First-principles data

crystal & symmetry & case & theory & remark & result \\
\hline
ZrKS$_{2}$ & R-3m, No. 166 & after r2SCAN structural relaxation & r2SCAN + spin-orbit coupling + Boltzmann transport with a constant relaxation time & the same calculation in r2SCAN missed its lab check on Hall coefficients for a constant mean free path; the lattice has imaginary phonons at 295 K in one or more functionals; so anisotropic that a polycrystal's value can lie far from the mean & ordinary low-field Hall coefficient R$_{H}$ for B ∥ a at 295 K (negative for electrons) -4.20 ×10⁻¹⁰ m³/C; 295 K low-field ordinary Hall coefficient (B along c, electrons negative, holes positive) -2.94 ×10⁻¹⁰ m³/C; direction-averaged ordinary low-field Hall coefficient R$_{H}$ at 295 K (negative for electrons) -3.78 ×10⁻¹⁰ m³/C \\
tetragonal Mo$_{2}$N & - & after r2SCAN structural relaxation & LAK + Boltzmann transport with a constant relaxation time & the same calculation in r2SCAN missed its lab check on Hall coefficients for a constant mean free path; the lattice has imaginary phonons at 295 K in one or more functionals & ordinary low-field Hall coefficient R$_{H}$ for B ∥ a at 295 K (negative for electrons) -1.00 ×10⁻¹⁰ m³/C; 295 K low-field ordinary Hall coefficient (B along c, electrons negative, holes positive) -1.23 ×10⁻¹⁰ m³/C; direction-averaged ordinary low-field Hall coefficient R$_{H}$ at 295 K (negative for electrons) -1.08 ×10⁻¹⁰ m³/C \\
In$_{11}$Sr$_{3}$ & Immm, No. 71 & r2SCAN-optimized geometry with lattice parameters a < b < c & r2SCAN + Boltzmann transport with a constant mean free path & this method missed its lab check; a component's sign depends on the scattering that is assumed; the bands' parts of the mean Hall coefficient nearly cancel, so unequal scattering could change even its sign & ordinary low-field Hall coefficient R$_{H}$ for B ∥ a at 295 K (negative for electrons) 1.73 ×10⁻¹⁰ m³/C; ordinary low-field Hall coefficient R$_{H}$ for B ∥ b at 295 K (negative for electrons) 4.32 ×10⁻¹⁰ m³/C; 295 K low-field ordinary Hall coefficient (B along c, electrons negative, holes positive) -3.06 ×10⁻¹⁰ m³/C; direction-averaged ordinary low-field Hall coefficient R$_{H}$ at 295 K (negative for electrons) 0.999 ×10⁻¹⁰ m³/C \\
ZrCuGeAs & P4/nmm & r2SCAN structure & r2SCAN + spin-orbit coupling + Boltzmann transport with a constant relaxation time & the same calculation in r2SCAN missed its lab check on Hall coefficients for a constant mean free path; a component's sign depends on the scattering that is assumed; so anisotropic that a polycrystal's value can lie far from the mean & ordinary low-field Hall coefficient R$_{H}$ for B ∥ a at 295 K (negative for electrons) -10.6 ×10⁻¹⁰ m³/C; 295 K low-field ordinary Hall coefficient (B along c, electrons negative, holes positive) 4.45 ×10⁻¹⁰ m³/C; direction-averaged ordinary low-field Hall coefficient R$_{H}$ at 295 K (negative for electrons) -5.56 ×10⁻¹⁰ m³/C \\
Mo & Im-3m & r2SCAN structure & PBEsol + Boltzmann transport with a constant relaxation time & the same calculation in r2SCAN missed its lab check on Hall coefficients for a constant mean free path; the mean Hall coefficient's sign depends on the scattering that is assumed & ordinary low-field Hall coefficient R$_{H}$ at 295 K (negative for electrons) 0.902 ×10⁻¹⁰ m³/C \\
NiAs-type ScTe & P6$_{3}$/mmc, No. 194 & - & RPBE + Boltzmann transport with electron-phonon scattering & the same calculation in r2SCAN missed its lab check on Hall coefficients for a constant mean free path; without dispersion, so weakly bound layers or chains may lie too far apart; so anisotropic that a polycrystal's value can lie far from the mean & ordinary low-field Hall coefficient R$_{H}$ for B ∥ a at 295 K (negative for electrons) -1.55 ×10⁻¹⁰ m³/C; 295 K low-field ordinary Hall coefficient (B along c, electrons negative, holes positive) 7.16 ×10⁻¹⁰ m³/C; direction-averaged ordinary low-field Hall coefficient R$_{H}$ at 295 K (negative for electrons) 1.35 ×10⁻¹⁰ m³/C; 295 K Hall mobility calculated from directional means (phonon scattering only) 2.5 cm2/V·s \\
In$_{4}$IrSr & Pmma, No. 51 & r²SCAN geometry, b < c < a setting & HSE06 + Boltzmann transport with a constant relaxation time & the same calculation in r2SCAN missed its lab check on Hall coefficients for a constant mean free path & ordinary low-field Hall coefficient R$_{H}$ for B ∥ a at 295 K (negative for electrons) 9.07 ×10⁻¹⁰ m³/C; ordinary low-field Hall coefficient R$_{H}$ for B ∥ b at 295 K (negative for electrons) 9.64 ×10⁻¹⁰ m³/C; 295 K low-field ordinary Hall coefficient (B along c, electrons negative, holes positive) 6.90 ×10⁻¹⁰ m³/C; direction-averaged ordinary low-field Hall coefficient R$_{H}$ at 295 K (negative for electrons) 8.54 ×10⁻¹⁰ m³/C \\
Cu$_{2}$MgY$_{2}$ & P4/mbm, No. 127 & after r2SCAN structural relaxation & PBEsol + Boltzmann transport with a constant mean free path & the same calculation in r2SCAN missed its lab check; the mean Hall coefficient's sign depends on the scattering that is assumed & ordinary low-field Hall coefficient R$_{H}$ for B ∥ a at 295 K (negative for electrons) -0.173 ×10⁻¹⁰ m³/C; 295 K low-field ordinary Hall coefficient (B along c, electrons negative, holes positive) 0.051 ×10⁻¹⁰ m³/C; direction-averaged ordinary low-field Hall coefficient R$_{H}$ at 295 K (negative for electrons) -0.098 ×10⁻¹⁰ m³/C \\